We ran r2SCAN+rVV10 on Fm-3m SrF2(111) on R-3m KErS2(0001) and found that its ideal work of separation is 0.259 J m⁻², its smallest cross-interface atomic separation is 2.78 Å and its interfacial dipole is 0.961 eV.
We ran r2SCAN+rVV10 on Ga₃PO₇ (112̄0) [R3m] on top of Ag₂SiS₃ (001) [P2₁/c] and found that its ideal work of separation is 0.709 J m⁻², its smallest cross-interface atomic separation is 2.21 Å and its interfacial dipole is 1.31 eV.
When Au (100) [Fm3̄m] on top of RhSi (100) [P2₁3] is calculated with r2SCAN+rVV10, the ideal work of separation is 2.40 J m⁻², the smallest cross-interface atomic separation is 2.45 Å and the work function difference (Au minus RhSi) is 0.571 eV.
When InSiTe₃ (0001) [P3̄1m] on top of Ba₂TiO₄ (010) [P2₁/c] is calculated with r2SCAN+rVV10, the ideal work of separation is 0.255 J m⁻², the smallest cross-interface atomic separation is 3.05 Å and the interfacial dipole is 0.504 eV.